trigonal RuNiAl (P3m1); MS-B86bl; average DOS within approximately ±0.2 eV of the Fermi level 0.907 states/eV per atom; near-E<sub>F</sub> spin polarization -27.02 %; largest on-site spin moment 0.598 Bohr magnetons
orthorhombic Sn<sub>2</sub>SeTe (Pmn2<sub>1</sub>), on the lattice of Ge2SeTe; rev-vdW-DF2; average DOS within approximately ±0.2 eV of the Fermi level 0.072 states/eV per atom
rhombohedral Ti<sub>2</sub>Te<sub>3</sub> (R-3), +3% biaxial strain in the (10-10) plane; LDA (VWN); average DOS within approximately ±0.2 eV of the Fermi level 0.852 states/eV per atom
SbAsSe (P4/nmm); r2SCAN meta-GGA; average DOS within approximately ±0.2 eV of the Fermi level 0.327 states/eV per atom
tetragonal V<sub>5</sub>CoSi<sub>2</sub> (P-4m2), +2.4% uniaxial strain along [110]; DFT (PBEsol); average DOS within approximately ±0.2 eV of the Fermi level 0.771 states/eV per atom; E<sub>strained</sub> − E<sub>unstrained</sub> 6.548 meV atom⁻¹; uniaxial stress σ (positive in tension) 7.276 GPa
trigonal Sn<sub>3</sub>S<sub>3</sub>Se<sub>2</sub>Te (P3m1); r²SCAN+D3(BJ); average DOS within approximately ±0.2 eV of the Fermi level 0.152 states/eV per atom
rhombohedral TiV<sub>3</sub>C<sub>3</sub> (R3m); r²SCAN+rVV10; average DOS within approximately ±0.2 eV of the Fermi level 0.687 states/eV per atom
Nb4PbC2 (R-3m); r²SCAN+rVV10; average DOS within approximately ±0.2 eV of the Fermi level 0.639 states/eV per atom